We ran HSE on Cs4PrAc3S8 (space group R-3m) (remark: 4f levels left out) and found that its calculated band gap is 3.41 eV.

When HfTiPd6 (space group P4/mmm) is calculated with r²SCAN, the net magnetization is 0.00 μB/atom.

We ran r²SCAN on Li3Ca2PaSe6 (space group C2/m) and found that its average Bader charge of Li is 0.91 e, its average Bader charge of Ca is 1.49 e, its average Bader charge of Pa is 2.19 e and its average Bader charge of Se is -1.32 e.

We ran HSE on Cr(BF4)2 (space group C2/c) and found that its calculated band gap is 4.28 eV.